GGA-PBEsol gives V_Zn⁰ in ordered Mg0.5Cd0.25Zn0.25O [P4/mmm] (32-atom supercell) (remark: doubtful: the moment doesn't fit the electron count, so bands are partly filled on this k-mesh) a net μ_spin per cell of 1.75 Bohr magnetons and a maximum site-projected spin moment of 0.154 Bohr magnetons. PBEsol+U predicts that Mg_Li in CuLi2O2 [C2/m] (1 out of 12) (remark: doubtful: the moment doesn't fit the electron count, so bands are partly filled on this k-mesh) has a net μ_spin per cell of 4.36 Bohr magnetons and a maximum site-projected spin moment of 0.576 Bohr magnetons. HSE predicts that Na substituting for In in zinc-blende InAs [F-43m] (1 in 16) (remark: doubtful) has a net μ_spin per cell of 0.230 Bohr magnetons and a maximum site-projected spin moment of 0.019 Bohr magnetons. TASK predicts that Ca_Na in RhLiNa2H6 [P-3m1] (1 out of 6) (remark: doubtful: the moment doesn't fit the electron count, so bands are partly filled on this k-mesh) has a net μ_spin per cell of 0.555 Bohr magnetons and a maximum site-projected spin moment of 0.077 Bohr magnetons. MS-PBEl gives V_Al⁰ (site 3 of 4) in ordered AlP0.25As0.75 [Pm] (32-atom supercell) a net μ_spin per cell of 3 Bohr magnetons and a maximum site-projected spin moment of 0.279 Bohr magnetons. r²SCAN predicts that Zr_Sc⁰ (site 1 of 2) in ZrPbSc2O6 [R3] (70-atom supercell) has a net μ_spin per cell of 1 Bohr magnetons and a maximum site-projected spin moment of 0.144 Bohr magnetons. GGA-PBEsol predicts that V_Si⁰ in Fe2LaSi [R3m] (32-atom supercell) (remark: doubtful) has a net μ_spin per cell of 14.37 Bohr magnetons. r²SCAN predicts that Mn_Al (6-fold site) in sillimanite (Al2SiO5) [Pnma] (1 out of 8) has a net μ_spin per cell of 4 Bohr magnetons and a maximum site-projected spin moment of 3.448 Bohr magnetons. TM predicts that In substituting for Ge in post-perovskite MgGeO3 [Cmcm] (25% In) has a net μ_spin per cell of 0.999 Bohr magnetons and a maximum site-projected spin moment of 0.179 Bohr magnetons. GGA-PBEsol gives Li_V in wolframite-type VInO4 [P2/c] (1 out of 4) a net μ_spin per cell of 4 Bohr magnetons and a maximum site-projected spin moment of 0.505 Bohr magnetons. r2SCAN+rVV10 gives V_Cl⁰ (next to 1 Mg and 2 Mn) in Mn2MgCl6 [C2/m] (36-atom supercell) (remark: not the ground state) a net μ_spin per cell of 39 Bohr magnetons and a maximum site-projected spin moment of 4.506 Bohr magnetons. GGA-PBEsol predicts that Cl_S in ZnCu2SiS2Se2 [C2] (25% Cl doping) has a net μ_spin per cell of 0.917 Bohr magnetons and a maximum site-projected spin moment of 0.211 Bohr magnetons.